Computed values

compound; symmetry; case; functional; remark; result
tetragonal F2 Mg1; #136; rutile-type structure, in shear on (010) along [001], other stresses relaxed; HSE06 on r2SCAN geometries; the same calculation in r2SCAN missed its lab check; ideal shear strength τ_max (estimated at the strain where the r2SCAN stress peaks) 13.8 GPa
cubic B1 P1; #216; in shear on (111) along [-1-12], other stresses relaxed; DFT-r2SCAN; this method missed its lab check; "ideal shear strength (first maximum of the true stress) 40.5 GPa; theoretical strength as a fraction of the shear modulus (τ_th/μ) 0.254"
SiC; P63mc; 6H polytype, in shear on (10-10) along [-12-10], other stresses relaxed; DFT-r2SCAN; this method missed its lab check; "ideal shear strength (first maximum of the true stress) 38.2 GPa; theoretical strength as a fraction of the shear modulus (τ_th/μ) 0.184"
NiAl3; Pnma; cementite-type structure, axes c < a < b, in shear on (010) along [100], other stresses relaxed; DFT-r2SCAN; this method missed its lab check; "ideal shear strength (first maximum of the true stress) 11.8 GPa; theoretical strength as a fraction of the shear modulus (τ_th/μ) 0.173"
cubic Se1 Zn1; #216; in shear on (111) along [1-10], other stresses relaxed; DFT-r2SCAN; this method missed its lab check; "ideal shear strength (first maximum of the true stress) 5.12 GPa; theoretical strength as a fraction of the shear modulus (τ_th/μ) 0.222"
hexagonal Ru; #194; in shear on (11-20) along [0001], other stresses relaxed; DFT-r2SCAN; "this method missed its lab check; in r2SCAN an instability sets in before the peak"; "ideal shear strength (first maximum of the true stress) 21.4 GPa; theoretical strength as a fraction of the shear modulus (τ_th/μ) 0.108"
cubic Al1 Ni1; #221; in shear on (112) along [11-1], other stresses relaxed; DFT-PBEsol; "the same calculation in r2SCAN missed its lab check; in r2SCAN an instability sets in before the peak"; ideal shear strength (first maximum of the true stress) 16.5 GPa